Simulation summary

ωB97X-V predicts that the transition state of the gas-phase reaction MoO2(acac)2 + SiH3NHSiH3 → MoO2(N(SiH3)2)(acac) + Hacac (singlet path; second reactant: a molecular model of an imide bridge; surface modeled: silicon nitride; Hacac: acetylacetone (enol), acac: acetylacetonate) has a magnitude of ν_imag of 934 cm⁻¹ and a total Hirshfeld charge of the reactant 1 fragment of 0.06 e.
ωB97X-D3(BJ) gives the transition state of the gas-phase abstraction Rh(EtCp)(CO)2 + CH3 → Rh(cyclo[C(CHCH3)CHCHCHCH])(CO)2 + CH4 (doublet path) a magnitude of ν_imag of 1586 cm⁻¹, a total Hirshfeld charge of the reactant 1 fragment of 0.01 e and a summed atomic spin populations Σρ_spin of the reactant 1 fragment of 0.45.
ωB97X-D3(BJ) predicts that the transition state of the oxygen-transfer reaction IrH(PF3)3 + N2O → IrH(O)(PF3)3 + N2 in the gas phase (triplet-state reaction, step 2 out of 2) has a magnitude of ν_imag of 644 cm⁻¹, a total Hirshfeld charge of the reactant 1 fragment of 0.31 e and a summed atomic spin populations Σρ_spin of the reactant 1 fragment of 0.88.
ωB97X-D3(BJ) predicts that the TS of the protolysis Pt(CH3)2(CO)2(g) + N2H4(g) → Pt(NH2NH)(CH3)(CO)2(g) + CH4(g) (singlet PES) has a magnitude of ν_imag of 1559 cm⁻¹ and a total Hirshfeld charge of the reactant 1 fragment of -0.01 e.
ωB97X-D3(BJ) predicts that the transition state of the gas-phase reaction CoCp2 + SiCl(OSiH3)3 → CoCpCl + Si(OSiH3)3(cyclo[CHCHCHCHCH]) (doublet path; second reactant: a molecular model of a chloride; surface modeled: silica) has a magnitude of ν_imag of 73 cm⁻¹, a total Hirshfeld charge of the reactant 1 fragment of 0.52 e and a summed atomic spin populations Σρ_spin of the reactant 1 fragment of 0.96.
ωB97X-D3(BJ) predicts that the transition state of the gas-phase protolysis Sc(Me-amd)Cp2 + HCOOH → Sc(Me-amd)(HCOO)Cp + CpH (singlet path; Me-amd: N,N'-dimethylacetamidinate) has a magnitude of ν_imag of 1368 cm⁻¹ and a total Hirshfeld charge of the reactant 1 fragment of 0.05 e.
ωB97X-D3(BJ) gives the transition state of the gas-phase silylation Ir(hfac)(CO)2 + Si2H6 → Ir(SiH3)(CO)2 + SiH3OC(CF3)(CHC(CF3)(O)) (singlet path, step 2 of 2; hfac: hexafluoroacetylacetonate) a magnitude of ν_imag of 186 cm⁻¹, an additional inter-reactant Ir–Si bond distance of 2.61 Å, a Mayer bond index of the additional Ir–Si bond joining the two reactants of 0.63 and a total Hirshfeld charge of the reactant 1 fragment of 0.11 e.
ωB97X-D3(BJ) predicts that the transition state of the gas-phase protolysis SiH2I2 + (CH3)2NNH2 → SiHI2NHN(CH3)2 + H2 (singlet path) has a magnitude of ν_imag of 1547 cm⁻¹, an additional inter-reactant Si–H bond distance of 1.85 Å, a Mayer bond index of the additional Si–H bond joining the two reactants of 0.20 and a total Hirshfeld charge of the reactant 1 fragment of -0.18 e.
ωB97X-D3(BJ) predicts that the saddle point for gas-phase formation of GeH2ClGeCl3 from GeCl4 and GeH2 by insertion (singlet PES) has a magnitude of ν_imag of 88 cm⁻¹ and a total Hirshfeld charge of the reactant 1 fragment of 0.04 e.
ωB97X-D3(BJ) gives the transition state of the gas-phase reaction Hf(MeCp)2(CH3)2 + cyclo[OSiH2OSiH2OSiH2] → Hf(OSiH2OSiH2OSiH2(cyclo[C(CH3)CHCHCHCH]))(MeCp)(CH3)2 (singlet path; second reactant: a molecular model of a siloxane ring of three Si; surface modeled: silica) (remark: another of the model's groups binds in the highest saddle, which may lie too low) a magnitude of ν_imag of 127 cm⁻¹, an additional inter-reactant Hf–Si bond distance of 2.99 Å, a Mayer bond index of the additional Hf–Si bond joining the two reactants of 0.20, an additional inter-reactant Hf–H bond distance of 2.21 Å, a Mayer bond index of the additional Hf–H bond joining the two reactants of 0.23 and a total Hirshfeld charge of the reactant 1 fragment of 0.14 e.
ωB97X-V predicts that the transition state of the gas-phase abstraction Ni(tmeda)Cl2 + OH → Ni(CH3N(CH2)CH2CH2N(CH3)CH3)Cl2 + H2O (doublet path; tmeda: tetramethylethylenediamine) (remark: spin-contaminated) has a magnitude of ν_imag of 1303 cm⁻¹, an additional inter-reactant Ni–O bond distance of 1.86 Å, a Mayer bond index of the additional Ni–O bond joining the two reactants of 0.72, a total Hirshfeld charge of the reactant 1 fragment of 0.14 e and a summed atomic spin populations Σρ_spin of the reactant 1 fragment of 0.81.